First-principles data

Rb₂K₂CdBi₂ intermetallic (R3̄m) / DFT-r2SCAN / volume: 49.4 Å³ per atom
Fe₅Co₆In intermetallic (Immm), ε_biax = +0.8% in the (001) plane / MACE-MPA-0 (machine-learned potential) / energy relative to the unstrained cell: 1.782 meV/atom / mean in-plane stress, positive in tension: 2.857 GPa